Calculations on AgCd2GaO4 [C2] with r2SCAN meta-GGA yield an atomic volume of 15.0 Å³/atom.
Calculations on tetragonal Ti-Cu compound Ti2Cu3 [No. 139] (+1% biaxial strain in the (001) plane, other dimensions held) with HISS (remark: doubtful: the k-mesh, or the interpolation on it, may be too coarse) yield a largest atomic spin magnetic moment of 0.811 μ_B.